Computed values

1. Al₂SSe₂ (I4₁md, #109): PET-OMat-S (machine-learned potential) bulk modulus K 27 GPa
2. ordered Ga₀.₅Al₀.₅As₀.₂₅Sb₀.₇₅ (P3m1, #156): PET-MAD-S 1.6 (machine-learned potential) bulk modulus K 53 GPa
3. InGaAlN3 (P3m1): PET-OMat-S (machine-learned potential) bulk modulus K 153 GPa
4. Zr₂CP (R3̄m, #166): PBEsol bulk modulus K 183 GPa
5. YHf₂Rh₃ (P4/mmm, #123): PBEsol bulk modulus K 150 GPa
6. GeTe₃ (P4/mmm, #123): HSE06 bulk modulus K 55 GPa
7. ordered In₀.₅Ga₀.₂₅Al₀.₂₅P₀.₇₅Sb₀.₂₅ (Cm, #8): PET-OMAD-S (machine-learned potential) bulk modulus K 63 GPa
8. In2AlGaSbAs3 (Cm): SevenNet-0+D3(BJ) (machine-learned potential) bulk modulus K 54 GPa
9. ordered Cd₀.₈Mg₀.₂Se₀.₂Te₀.₈ (I4̄m2, #119): PET-OMAD-S (machine-learned potential) bulk modulus K 40 GPa
10. AgNaCdSiS4 (I-4): HSE06 bulk modulus K 49 GPa
11. Ta2NbN3 (P-62c): HSE06 bulk modulus K 329 GPa
12. Po₃TeCl₄ (Cm, #8): optPBE-vdW bulk modulus K 15 GPa
13. TaRu₂Si (P4/mmm, #123): PET-OMAD-S (machine-learned potential) bulk modulus K 260 GPa
14. 4H-SiC (P6₃mc, #186): r2SCAN bulk modulus K 228 GPa; vs observed: bulk modulus 220 GPa (4H, 300 K, adiabatic, from measured elastic constants)
15. MnRuAl (P4/nmm, #129): r2SCAN bulk modulus K 236 GPa
16. Nb₂CuC (R3̄m, #166): SevenNet-0 (machine-learned potential) bulk modulus K 137 GPa
17. Pd₅Ni (P4/mmm, #123): r2SCAN bulk modulus K 185 GPa
18. FeAlH6 (R-3): PBEsol bulk modulus K 54 GPa
19. Y₂PtAg (P4/mmm, #123): PET-OMat-S (machine-learned potential) bulk modulus K 81 GPa
20. Ba2Mg2CuAg (Imma): PBEsol bulk modulus K 22 GPa
21. LiTiCu₄ (F4̄3m, #216): HSE06 bulk modulus K 105 GPa
22. ordered Cd₀.₂₅Zn₀.₇₅Se₀.₅Te₀.₅ (Cm, #8): Stillinger-Weber (force field) bulk modulus K 64 GPa
23. LuCo₂BGe (I4mm, #107): MACE-MPA-0 (machine-learned potential) bulk modulus K 119 GPa
24. Sr₂CuAgP₂ (P6̄m2, #187): PBEsol bulk modulus K 68 GPa
25. Ti2Ta4N3 (Cm): PBEsol bulk modulus K 275 GPa
26. ZrNiSi (I4/mmm, #139): PBEsol bulk modulus K 170 GPa
27. KAsO3 (R-3): PET-OMat-S (machine-learned potential) bulk modulus K 71 GPa
28. LaZrCo₂ (P4/mmm, #123): PBEsol bulk modulus K 113 GPa
29. PbSn3Te4 (Cmmm): PBEsol bulk modulus K 46 GPa
30. AuGeBi (P3m1, #156): PBEsol bulk modulus K 54 GPa
31. CaAg₂La (Fm3̄m, #225): PBEsol bulk modulus K 53 GPa
32. TiRu₂Sb (P4/mmm, #123): PBEsol bulk modulus K 220 GPa